Computed values

bare (110) face of molybdenum, bis(tert-butylimido)bis(dimethylamido)molybdenum adsorbed on a full inhibitor layer of trimethoxy(propyl)silane (bound by Si(nPr)(OMe)3 → SiC5H13O2* + CH2O* + ½ H2; 2.0 per nm²), less one molecule per cell,, supercell area 1.54 nm², p_gas = 10 Pa by transition-state theory on optB88-vdW//r2SCAN+rVV10 (remark: not checked against measurements; it binds more strongly between the inhibitors; rates may be too high at low temperature; with estimated vibrations) => log10 of the equilibrium fractional coverage by the intact molecule, ignoring reactions (250 °C) -2.8
bare (0001) face of cobalt, tetrakis(dimethylamido)hafnium adsorbed on a full inhibitor layer of (dimethylamino)trimethylsilane (bound by SiMe3(NMe2) → SiC5H14N* + ½ H2; 2.0 per nm²), slab cell with a surface area of 1.47 nm² by r2SCAN+rVV10 (remark: not checked against measurements) => molecular adsorption energy (negative if bound) -0.88 eV